formula  case  method  remark  ν̃_harm [cm^-1]
α-cristobalite SiO2(101) surface with 4.9 single silanol groups per nm²  loss peak (mostly the O-H stretch of hydrogen-bonded OH bonded to Si) in the infrared difference spectrum (after less before, reacting groups only, field normal to the surface, 20 cm-1 line width) of the step Y-O-H* + HfCl4 → Y-O-HfCl3* + HCl (earlier: YCp3 binds at O-H and loses Cp as CpH, then H2O replaces the grafted group's Cp with OH, releasing CpH (twice)), A_cell = 1.6 nm²  r²SCAN+rVV10  such values missed their lab check in r2SCAN+rVV10; one OH had gained or lost an atom beforehand, which the equation doesn't show; noisy force constants; the product may have lower forms  3673